Calculated properties

r²SCAN, from the Fermi surface predicts that AsSSc2 (I4_1/amd) has a mean plasma frequency of 4.77 eV.